DFT results

Task: estimate the r2SCAN ΔSCF on r2SCAN+rVV10 geometries result for a Pd atom (in a molecule with no bond to the surface; bonded to 4 O) of intact adsorbed Pd(acac)2 on α-cristobalite SiO2(101) with 4.9 single silanols per nm² (coverage 0.61 per nm²) (remark: not checked against measurements; less sure for a transition metal in a compound).
Answer: core-level Pd 3d5/2 binding-energy shift (relative to Pd bonded to 4 O in gaseous Pd(acac)2) 0.72 eV, initial-state part of the Pd 3d5/2 shift (relative to Pd bonded to 4 O in gaseous Pd(acac)2) 1.22 eV and final-state (screening) part of the Pd 3d5/2 shift (relative to Pd bonded to 4 O in gaseous Pd(acac)2) -0.50 eV